DFT results

Q: What does ωB97X-D3(BJ) give for the oxidative addition IrH(PF3)3(g) + CH4(g) → IrH2(CH3)(PF3)3(g)?
A: The Hirshfeld charge on the Ir in the first reactant is -0.23 e, the C-H distance (reacting bond in the second reactant) is 1.10 Å, the C-H Mayer bond order (reacting bond in the second reactant) is 1.00 and the Hirshfeld charge on the C in the second reactant is -0.17 e.

Task: estimate the r²SCAN result for manganese interstitial in amorphous Si2N2O (charge +1, mean over cells) (remark: a learned potential made the glass; the guest binds to a flaw of the glass in some cells).
Answer: Bader charge of Mn (at the start of migration) 1.25 e, net spin moment (at the start of migration) 4 μB, distance from Mn to its nearest atom (at the start of migration) 1.90 Å and strain energy of the glass (at the start of migration) 4.06 eV

Q: What does rev-vdW-DF2 give for the reaction iPr-amd* → CH3CH(CH3)NC(CH3)NC(CH3)CH3* + H* on Al-terminated Ni2Al3(10-11) (iPr-amd: N,N'-diisopropylacetamidinate) (remark: this method missed its lab check)?
A: The activation barrier from the adsorbed reactant is 1.07 eV.

Task: estimate the TASK result for a dangling bond on a Ga atom bonded to three N, with F added, near the interface of Si3N4 on the polar orientations of Al0.25Ga0.75N (0.6 Å into the Al0.25Ga0.75N from interface 1, the metal face, (0001), of Al0.25Ga0.75N against Si3N4) (remark: one site in one model; a metastable level in HSE06; the glass itself may hold the carrier; a lower structure may be missing; the passivant also bonds to other atoms; the carrier is trapped on other atoms nearby; the same calculation in HSE06 missed its lab check).
Answer: transition level above valence band of Al0.25Ga0.75N (+1/0) 0.46 eV